Computed values

Calculations on Nb_{W}-P_{Se} in 2H-tungsten(IV) selenide (space group P6₃/mmc) (2H polytype, at the measured lattice, charge 0, atom: Nb with 1 P at 2.43 Å and 5 Se at 2.56 to 2.59 Å, part of the defect) with PBEsol ΔSCF on r²SCAN geometries (remark: such values missed their lab check, which had only other elements) yield a Nb 3d XPS chemical shift vs. Nb on the W site (q = -1) of 0.17 eV.
With PBEsol on HSE06 geometries, we obtain for C_{O}-C_{O} in corundum (aluminium oxide) (charge +1, spin 1/2, about C1 symmetry, nucleus: Al with 5 O at 1.86 to 1.98 Å and 1 C at 2.04 Å, 2.04 Å from the atom with the most spin) a N↑ − N↓ in the atom's Voronoi cell of 0.034 electrons.
With r²SCAN+rVV10//rev-vdW-DF2, we obtain for the reaction CH₃C* → CH₃* + C* on theta-CuAl₂(101) with mixed Al/Cu termination (remark: the same calculation in rev-vdW-DF2 missed its lab check) a forward activation barrier from the adsorbed reactant of 1.61 eV.
With RPBE//r²SCAN+rVV10, we obtain for the etch step (*C)3Si• + XeF2(g) → (*C)3SiF + XeF(g) (the dangling bond taking F from XeF2) on 4H-SiC(0001), with one H on each top Si atom (0.98 nm² cell) (remark: not checked against measurements; on the hexagonally stacked one of this polytype's two terraces) an energy of reaction for infinitely separated reactants and products of -3.63 eV, an energy of the adsorbed products relative to the separated reactants of -3.60 eV and an E_des of the gaseous product of -0.04 eV.